DFT results

TiRu2RhAl2 (P4mm, no. 99) by r²SCAN+rVV10 → calculated energy band gap 0.00 eV
ZrV2WN2 (I-4m2, no. 119) by HSE06 → calculated energy band gap 0.00 eV
Mn4NiAl5 (P4/mmm) by PBEsol → calculated energy band gap 0.00 eV
Cs2Rh2NiS4 (Cmme, no. 67), -2.4% biaxial strain in the (001) plane by r²SCAN0 → calculated energy band gap 1.25 eV
Ru2FeNiAl4 (P4mm, no. 99) by HSEsol → calculated energy band gap 0.00 eV
Ca8Co (Fm-3m, no. 225) by HSE06 → calculated energy band gap 0.00 eV
Pb3BeS4 (P4/mmm, no. 123) by r2SCAN → calculated energy band gap 0.49 eV
C6H10ClNPbS2 (P-1, no. 2) by HSE06+D3 → calculated energy band gap 4.17 eV
Pb5S2SeTe2 (I4mm, no. 107), at 6 GPa by HSEsol (remark: doubtful: the gap is so narrow that the bands may be crossed or inverted) → calculated energy band gap 0.11 eV
MgHgZnSe3 (Imm2, no. 44), on the lattice of MgHgZnS3 by HSE06 → calculated energy band gap 2.04 eV
carbon diselenide (Cmce, no. 64), at 0.5 GPa by HSE06+D3 → calculated energy band gap 2.94 eV
Mn2CoAl3 (P4/mmm, no. 123) by PBEsol → calculated energy band gap 0.00 eV
Ru2NiAl (Fm-3m, no. 225) by HSE06 → calculated energy band gap 0.00 eV
Zr3TiNb2Ge4 (Amm2, no. 38) by HISS+SOC → calculated energy band gap 0.00 eV
C10H8As3O6V (C2, no. 5) by DSH → calculated energy band gap 3.68 eV
ScHfTaO6 (P-31c), -2.25% biaxial strain in the (0001) plane by ωB97X → calculated energy band gap 10.46 eV
MgK2SnS4 (P-42m, no. 111) by r²SCAN0 → calculated energy band gap 3.34 eV
Na5AgAs2S8 (Pm, no. 6), -1.5% uniaxial strain along [010] by HSE06 → calculated energy band gap 2.92 eV
Sn2ZrS3Te3 (P3m1) by mTASK → calculated energy band gap 0.00 eV
CF5NS2 (P-1, no. 2), at 3 GPa by HSE06+D3 → calculated energy band gap 4.57 eV
Ta3Ni4 (I4/mmm, no. 139) by PBEsol+DMFT → calculated energy band gap 0.00 eV
K3NaNb4O12 (Im-3m, no. 229) by AK13 → calculated energy band gap 2.05 eV
ScCr5N6 (C2/m, no. 12), at 4 GPa by PBEsol+DMFT → calculated energy band gap 0.56 eV
antimony trioxide (Pccn, no. 56) by HSE06@PBE → calculated energy band gap 2.84 eV [experimental value: optical gap = 3.3 eV (orthorhombic)]